First-principles data

| crystal | symmetry | method | formation energy from the elements [eV/atom] |
|---|---|---|---|
| intermetallic Mg8Au2Ga | Immm, No. 71 | DFT-r2SCAN | -0.3 |
| InNpCl5 (indium neptunium chloride) | C2/c, No. 15 | r²SCAN+U | -1.7 |
| CsRbHfBr6 (cesium rubidium hafnium bromide) | P-31c, No. 163 | r²SCAN+rVV10 | -1.8 |
| intermetallic ZrPdGa | Pnma, No. 62 | DFT-r2SCAN | -0.7 |
| intermetallic Sr2Ag5Ga2 | P4/mmm, No. 123 | DFT-r2SCAN | -0.2 |
| TiO(SO4)·H2O | P212121 | DFT-r2SCAN | -1.9 |
| FrTcF8 (francium technetium fluoride) | P4/nmm, No. 129 | DFT-r2SCAN | -2.2 |
| intermetallic VRh | Cmmm, No. 65 | DFT-r2SCAN | -0.4 |
| Li2ScGaBr6 | R3 | r²SCAN+rVV10 | -1.5 |
| AgIr2O6 (silver iridium oxide) | P-31m, No. 162 | DFT-r2SCAN | -0.6 |
| intermetallic Fe2Pt8Ga | C2/m, No. 12 | DFT-r2SCAN | -0.3 |
| RbPuTe4 (rubidium plutonium telluride) | P4/nbm, No. 125 | r²SCAN+rVV10 | -1.0 |
| C5H6LiN3O3 | P21/c, No. 14 | r²SCAN+rVV10 | -0.6 |
| CaScNi2Ge2 | P-3m1 | DFT-r2SCAN | -0.7 |
| LiUI6 (lithium uranium iodide) | C2, No. 5 | r²SCAN+rVV10 | -1.0 |
| intermetallic Zr2Zn3Sn | Fmmm, No. 69 | DFT-r2SCAN | -0.4 |